Simulation summary

Formula	Symmetry	Case	Theory	Remark	Result
one excess Sc atom in methyl-terminated silicate glass (SiCOH) having 2 methyl groups per 3 Si atoms	-	E_F at midgap	DD-PBE0 on r²SCAN geometries	not checked against measurements; the glass is a bond-switching model; a higher charge may be more stable	thermodynamically stable charge state 1 e
Si	Fd3̄m	positive (interstitial-type) Frank partial with an V interstitial, Burgers vector 1/3⟨111⟩, line along ⟨110⟩, fault plane (111), core structure: 5/7 ring, with every atom fourfold, one defect per 15.4 Å of line	HSE06 on r²SCAN geometries	not checked against measurements	ground-state charge of the core-segregated defect with E_F at the middle of the band gap 0.00 e; most stable charge state in the bulk with the Fermi level at mid-gap 1 e; (+2/+1) transition level above the bulk valence band maximum for the defect at the dislocation core 0.38 eV; (+1/0) transition level above the bulk valence band maximum for the defect at the dislocation core 0.43 eV; bulk defect level (+2/+1) above E_v 0.44 eV; bulk defect level (+1/0) above E_v 1.00 eV
GaN	P6₃mc	Na_Ga at an a-type edge threading dislocation, Burgers vector 1/3⟨11-20⟩, line along [0001], glide plane (1-100), core structure: 5/7 ring, one defect per 10.4 Å of line	HSE06 on r²SCAN geometries	not checked against measurements	equilibrium charge state q at the dislocation core for E_F = E_VBM + 51% of E_g 1 e; lowest-formation-energy charge state in the bulk crystal, E_F − E_V = 51% of E_g -2 e; (+1/0) transition level above the bulk valence band maximum for the defect at the dislocation core 1.73 eV; (0/-2) transition level above the bulk valence band maximum for the defect at the dislocation core 1.98 eV; bulk defect level (+1/0) above E_v 0.51 eV; bulk defect level (0/-1) above E_v 0.97 eV
Ge	Fd3̄m	S_Ge at the perfect screw dislocation, Burgers vector 1/2⟨110⟩, line along ⟨110⟩, core structure: glide set, reconstructed with a double period, one defect per 16.1 Å of line	HSE06 on r²SCAN geometries	not checked against measurements; an electronic state is unsure	equilibrium charge state q at the dislocation core for E_F = E_VBM + 48% of E_g 0.00 e; lowest-formation-energy charge state in the bulk crystal, E_F − E_V = 48% of E_g 1 e; bulk defect level (+2/+1) above E_v 0.33 eV; bulk defect level (+1/0) above E_v 0.44 eV
SiC	P6₃mc	Si in an interstitial site at the C core of the sessile vacancy-type Frank partial, 4H polytype, b = 1/4[0001], ξ along ⟨11-20⟩, faulted (0001) plane, lowest-energy core among those searched, 12.3 Å line length per defect	HSE06 on r²SCAN geometries	not checked against measurements	ground-state charge of the core-segregated defect with E_F at the middle of the band gap 1 e; most stable charge state in the bulk with the Fermi level at mid-gap 2 e; (+2/+1) transition level above the bulk valence band maximum for the defect at the dislocation core 1.13 eV; (+1/0) transition level above the bulk valence band maximum for the defect at the dislocation core 1.70 eV; bulk defect level (+3/+2) above E_v 0.87 eV; bulk defect level (+2/0) above E_v 2.17 eV
Ru atom inserted into amorphous GeSe	-	E_F at midgap	DD-PBE0 on r²SCAN geometries	not checked against measurements; a learned potential made the glass	thermodynamically stable charge state 0.00 e